DFT results

When Pt at the Σ5 (310)[001] symmetric tilt grain boundary in fcc Cu (substituting for Cu 3.3 Å from the boundary plane, one solute atom per 0.81 nm²) is calculated with r2SCAN meta-GGA (remark: this method missed its lab check), the segregation energy from a substitutional site in bulk Cu (negative if bound) is 0.00 eV.
We ran r2SCAN meta-GGA on beryllium at the coincidence interface joining Cu(111) to bcc Ta(110) (substituting on the most compressed Cu site, one solute atom per 0.78 nm², matched at 14:10 surface cells, rotated by 10.2°, Ta strained by 3.1% and -2.7%) (remark: not checked against measurements; an idealized interface, with no sites tried inside the Ta) and found that its segregation energy from a substitutional site in bulk Cu (negative if bound) is -0.07 eV.